We ran HSE06 on r2SCAN geometries on an In atom (with a share of the trapped electrons; neighbours O at 2.16, 2.19, 2.29 and 2.33 Å; nearest metal Ga at 2.70 Å; 4.15 Å from the defect) at interstitial H (charge -1; as a hydroxyl; nearest metals In at 2.4 Å, In at 2.5 Å, Zn at 2.6 Å, Zn at 2.8 Å and Ga at 3.1 Å) in low-density a-InGaZnO4 (ρ = 5.24 g/cm³) (remark: such values missed their lab check, which had only other elements; a learned potential made the glass; metals trap two of the electrons, and in HSE06 such forms are almost never as stable as charge +1; includes a lasting rearrangement of the glass) and found that its C_Q (e²qQ/h) of ¹¹⁵In is -314 MHz and its quadrupole asymmetry parameter η is 0.37.